DFT results

Hf2Co2Pt2ZnAl [P-4m2], Va_Co^0 center, supercell of 32 atoms by r2SCAN → DOS near EF (about ±0.4 eV) 0.293 states/eV per atom, spin polarization near EF 67.68 %, total magnetic moment per cell 9.006 μ_B, maximum local spin moment 1.562 μ_B
CaY2HfP4 [P2/m], Sc_Hf center, 1 out of 4 by HSE06 → DOS near EF (about ±0.4 eV) 0.145 states/eV per atom
HfTiAl2 [P4/mmm], neutral H interstitial, 32-atom cell by r2SCAN+SOC → DOS near EF (about ±0.4 eV) 0.687 states/eV per atom
K2HfTaO6 [Fm-3m], La substituting for K, 1 in 8 by PBEsol → DOS near EF (about ±0.4 eV) 0.371 states/eV per atom